Simulation summary

| crystal | symmetry | theory | result |
|---|---|---|---|
| CrFe2Ni | #119 | r²SCAN+SOC | Cr orbital moment for magnetization along the c axis -0.013 μ_B; m_orb(Cr) for M ∥ a -0.011 μ_B |
| MnCu4Au5 | P4/mmm | r²SCAN+SOC | Mn orbital moment for magnetization along the c axis 0.002 μ_B; m_orb(Mn) for M ∥ a -0.006 μ_B |
| Fe3CoPt4 | #51 | r²SCAN+SOC | Co orbital moment for magnetization along the c axis 0.068 μ_B; m_orb(Co) for M ∥ a 0.080 μ_B |
| V2Pd9Pt | #123 | r²SCAN+SOC | V orbital moment for magnetization along the c axis -0.009 μ_B; m_orb(V) for M ∥ a -0.002 μ_B |
| InSnVF6 | #1 | r²SCAN+SOC | m_orb(V) for M ∥ [0.19 −0.03 1] -0.040 μ_B; m_orb(V) for M ∥ [1 −0.64 −0.44] -0.038 μ_B |
| CaZrMn4Si4 | #123 | r²SCAN+SOC | Mn orbital moment for magnetization along the c axis 0.021 μ_B; m_orb(Mn) for M ∥ a 0.020 μ_B |
| Zn4MnTe4Se | #82 | r²SCAN+SOC | Mn orbital moment for magnetization along the c axis 0.024 μ_B; m_orb(Mn) for M ∥ a 0.024 μ_B |
| V3WFe2 | P4/mmm | r²SCAN+SOC | W orbital moment for magnetization along the c axis -0.013 μ_B; m_orb(W) for M ∥ a -0.020 μ_B; m_orb(Fe) for M ∥ a 0.055 μ_B |
| HfFeAl | Imma | r²SCAN+SOC | μ_orb of Hf (spins ∥ b) -0.055 μ_B; μ_orb of Al (spins ∥ b) -0.008 μ_B; m_orb(Hf) for M ∥ a -0.051 μ_B; m_orb(Al) for M ∥ a -0.004 μ_B |
| La2MgCo2 | #71 | r²SCAN+SOC | m_orb(Co) for M ∥ [1 −0.14 0] 0.076 μ_B |
| Eu2H3I | #164 | r²SCAN+SOC | Eu orbital moment for magnetization along the c axis -0.038 μ_B; I orbital moment for magnetization along the c axis 0.003 μ_B; m_orb(I) for M ∥ a 0.003 μ_B |
| Zr2Fe | #140 | r²SCAN+SOC | Zr orbital moment for magnetization along the c axis -0.007 μ_B; Fe orbital moment for magnetization along the c axis 0.042 μ_B; m_orb(Fe) for M ∥ a 0.042 μ_B |
| Hf3Zr3MnBi2 | P-62m | r²SCAN+SOC | Hf orbital moment for magnetization along the c axis -0.013 μ_B; Mn orbital moment for magnetization along the c axis -0.035 μ_B; μ_orb of Hf (spins ∥ b) -0.010 μ_B |
| LaGdCu2O2Te2 | P4mm | r²SCAN+SOC | Gd orbital moment for magnetization along the c axis 0.021 μ_B; m_orb(Gd) for M ∥ [110] 0.019 μ_B |
| Y2CoAu | Amm2 | r²SCAN+SOC | m_orb(Au) for M ∥ a -0.012 μ_B; Au orbital moment for magnetization along the c axis -0.016 μ_B |
| FeCo4Ga | #12 | r²SCAN+SOC | m_orb(Fe) for M ∥ [−0.04 0 1] 0.053 μ_B; μ_orb of Fe (spins ∥ b) 0.048 μ_B |
| V2CoSi | Ama2 | r²SCAN+SOC | μ_orb of Co (spins ∥ b) 0.034 μ_B |
| AgMnOSe | #129 | r²SCAN+SOC | Mn orbital moment for magnetization along the c axis -0.012 μ_B; Se orbital moment for magnetization along the c axis 0.017 μ_B; m_orb(Mn) for M ∥ a 0.005 μ_B; m_orb(Se) for M ∥ a 0.010 μ_B |
| MnSbSe2Br | #62 | r²SCAN+SOC | m_orb(Mn) for M ∥ a 0.014 μ_B; Mn orbital moment for magnetization along the c axis 0.014 μ_B |
| LaCo3Ni2 | #191 | r²SCAN+SOC | La orbital moment for magnetization along the c axis -0.008 μ_B; m_orb(La) for M ∥ a -0.017 μ_B |
| Sc2CrAlC | #123 | r²SCAN+SOC | Cr orbital moment for magnetization along the c axis -0.017 μ_B; m_orb(Cr) for M ∥ a -0.015 μ_B |
| CrNb2Se4 | #12 | r²SCAN+SOC | m_orb(Cr) for M ∥ [0.32 0 1] -0.004 μ_B; m_orb(Nb) for M ∥ [0.32 0 1] -0.003 μ_B; μ_orb of Cr (spins ∥ b) 0.008 μ_B |
| LaCo5Zn7 | #44 | r²SCAN+SOC | La orbital moment for magnetization along the c axis -0.005 μ_B |
| Ca3Fe2N4 | Imm2 | r²SCAN+SOC | Fe orbital moment for magnetization along the c axis 0.027 μ_B; μ_orb of Fe (spins ∥ b) 0.036 μ_B |